compound; system; theory; remark; BE(C 1s) relative to E_vac of the surface prior to adsorption (single-line experimental calibration) [eV]
α-cristobalite SiO₂ (101) with silanol number α_OH = 4.9 nm⁻² (single silanols); "C atom (bonded to 3 H and C; one of 2 alike) of intact adsorbed InMe2(OiPr), surface coverage 0.61 nm⁻²"; r²SCAN ΔSCF on r²SCAN+rVV10 geometries; "its lab check passed, but had no case like this; at best metastable, as a reacted form is lower"; 290.11